r2SCAN predicts that Mg₂ScCr₃O₆(CO₃)₂ in P1 has a mass density of 3.83 g/cm³, a ΔE vs. competing phases of 71 meV/atom and an energy of cohesion of 5.79 eV atom⁻¹.
r²SCANh gives Li₂PtS₃ in C2/m an average volume per atom of 16.4 Å^3/atom.
r²SCAN+rVV10 predicts that SiTe₃ in P1̄ (without spin polarization) has a formation energy per atom of 0.00 eV atom⁻¹.
r²SCAN+rVV10 gives Zn₃ZrS₅ in P6₃/mmc a mass density of 3.89 g/cm³, a ΔE vs. competing phases of 175 meV/atom, an energy of cohesion of 4.01 eV atom⁻¹ and an electronic density of states at the Fermi level N(EF) of 0.15 per eV per atom.
r2SCAN predicts that Y₃Ge in Pnma has a mass density of 4.95 g/cm³, an energy of cohesion of 4.65 eV atom⁻¹ and an electronic density of states at the Fermi level N(EF) of 0.408 per eV per atom.
r²SCAN+rVV10 gives cobalt(II) sulfide (CoS) in F4̄3m a site magnetic moment (max.) of 2.11 μ_B, a saturation magnetic polarisation Js of 0.00 T and a ferromagnetic stabilization energy relative to the lowest competing magnetic order of -203.7 meV per magnetic atom.
r2SCAN predicts that ScCo₄Be₈ in I4/mmm has a formation energy per atom of -0.22 eV atom⁻¹.
HSE06 gives Na₄CaCd₃Zr₂O₁₀ in P1̄ a magnetic moment of 0.00 μB/atom.
r2SCAN gives BiTeS₄ in P1̄ a formation energy per atom of -0.14 eV atom⁻¹.
r²SCAN+rVV10 predicts that GeTeS in I-42d has a mass density of 4.22 g/cm³, a ΔE vs. competing phases of 64 meV/atom and an energy of cohesion of 3.37 eV atom⁻¹. When GeTeS (α) is measured, the density is 5.1 g/cm³.
r2SCAN gives La₄Fe₆O₁₅ in Cm a bulk modulus B0 of 116 GPa.
r²SCAN+rVV10 predicts that Zn₃CoTe₅ in Pmma has a magnetic moment of 0.11 μB/atom.
r2SCAN gives a (NH₄)₂KSiF₇(010) slab in P2₁2₁2₁ (remark: perhaps lowered by a distortion) a surface energy γ of 0.32 J/m².
r²SCAN+rVV10 predicts that Mg₅Cd₂Fe₂S₁₀ in P3̄m1 has an average volume per atom of 19.0 Å^3/atom.
r2SCAN predicts that MnFe2PtB2 in I41md has a site magnetic moment (max.) of 3.04 μ_B, a saturation magnetic polarisation Js of 0.00 T, a magnitude of the spin polarization at the Fermi level of 0.00 % and a ferromagnetic stabilization energy relative to the lowest competing magnetic order of -47 meV per magnetic atom.
r2SCAN gives Sr3BiN in P63/mmc an average volume per atom of 29.1 Å^3/atom.